First-principles data

## Nb<sub>4</sub>CN<sub>3</sub> in Cmm2
HSE results
remark: doubtful: it includes the strain energy of another functional's geometry
enthalpy of formation: -1.04 eV/atom

## CaTl<sub>2</sub>O<sub>2</sub> in R-3m
r2SCAN+rVV10 results
enthalpy of formation: -1.77 eV/atom

## GeSiCSn in R3m
AM05 results
enthalpy of formation: 0.37 eV/atom

## Ga2InNSb2 in Imm2
r2SCAN+SOC results
enthalpy of formation: -0.12 eV/atom

## Sr<sub>2</sub>Pd<sub>3</sub>Ge in R-3m
HSE results
enthalpy of formation: -0.78 eV/atom

## Ba<sub>4</sub>PTe<sub>2</sub>I in I4/mmm
MS-PBEl results
enthalpy of formation: -1.70 eV/atom

## TaTiC in Cm
HSE results
enthalpy of formation: -0.69 eV/atom

## ordered HfSe<sub>2</sub>Br<sub>1.5</sub>Cl<sub>0.5</sub> in P1
rVV10 results
enthalpy of formation: -1.24 eV/atom

## AlB<sub>4</sub>N<sub>4</sub>P in R3m
GGA-PBEsol results
enthalpy of formation: -0.74 eV/atom

## Mo2GeSi3 in Cm
GGA-PBEsol results
enthalpy of formation: -0.50 eV/atom

## Mg₂Zn₄TeSSe₄ in C2/m, no. 12
HSE results
enthalpy of formation: -0.77 eV/atom

## LaYSbO<sub>2</sub> in I4mm
GGA-PBEsol results
enthalpy of formation: -2.75 eV/atom

## ordered Zr<sub>0.5</sub>Ti<sub>0.5</sub>V<sub>5</sub> in C2/m
DFT-LDA results
remark: doubtful: it includes the strain energy of another functional's geometry
enthalpy of formation: 0.12 eV/atom

## Zr<sub>5</sub>TiO<sub>3</sub> in P31m
GGA-PBEsol results
enthalpy of formation: -1.82 eV/atom

## TaNb2Au6In3 in Cmmm
SOGGA results
enthalpy of formation: -0.15 eV/atom

## P<sub>2</sub>SSe<sub>2</sub> in R-3m
r2SCAN+D3(BJ) results
enthalpy of formation: 0.04 eV/atom

## ordered MgSn<sub>0.5</sub>Ge<sub>0.5</sub>P<sub>2</sub> in I-4
r²SCAN results
enthalpy of formation: -0.40 eV/atom

## SrVP<sub>2</sub>O<sub>8</sub> in C2/m
HSE results
enthalpy of formation: -2.69 eV/atom

## ZrCdGa<sub>2</sub> in P4/mmm
HSE results
enthalpy of formation: -0.43 eV/atom

## Ru<sub>3</sub>RhSn<sub>8</sub> in P422
SevenNet-0 (machine-learned potential) results
enthalpy of formation: -0.29 eV/atom

## K<sub>2</sub>GeClBr<sub>3</sub> in Immm
AM05 results
enthalpy of formation: -1.31 eV/atom

## AgAu<sub>5</sub>Cd<sub>2</sub> in I4/mmm
r²SCAN results
enthalpy of formation: -0.15 eV/atom

## Ga<sub>3</sub>AlNSb<sub>2</sub>As in Pm
optB88-vdW results
remark: doubtful: it includes the strain energy of another functional's geometry
enthalpy of formation: -0.20 eV/atom

## YAl in Pm-3m
vdW-DF-C09 results
enthalpy of formation: -0.47 eV/atom

## SrAl<sub>2</sub>O<sub>4</sub> in Pnma
optB86b-vdW results
remark: doubtful: it includes the strain energy of another functional's geometry
enthalpy of formation: -3.17 eV/atom
experiment: SrAl2O4 (SOL-A): formation enthalpy = -559.4 kcal/mol, or -3.465 eV/atom (298 K)

## half-Heusler TaIrSn
GGA-PBEsol results
enthalpy of formation: -0.51 eV/atom

## MgV<sub>2</sub>Br<sub>6</sub> in C2/m
r²SCAN results
remark: not the ground state; doubtful: it includes the strain energy of another functional's geometry
enthalpy of formation: -1.55 eV/atom

## InSnIBr<sub>2</sub> in C2/m
GGA-PBEsol results
enthalpy of formation: -0.76 eV/atom

## Sn<sub>2</sub>BiSbSe<sub>5</sub> in Cm
DFT-LDA results
remark: doubtful: it includes the strain energy of another functional's geometry
enthalpy of formation: -0.30 eV/atom

## ordered Ga<sub>0.2</sub>Al<sub>0.8</sub>As<sub>0.6</sub>P<sub>0.4</sub> in R3m
PET-OMAD-S (machine-learned potential) results
enthalpy of formation: -0.45 eV/atom

## Hg<sub>3</sub>Mg<sub>4</sub>Se<sub>7</sub> in R3
PET-OMat-S (machine-learned potential) results
enthalpy of formation: -0.79 eV/atom

## HfNb<sub>3</sub>Ru<sub>2</sub>Zn<sub>2</sub> in I4mm
GGA-PBEsol results
enthalpy of formation: -0.15 eV/atom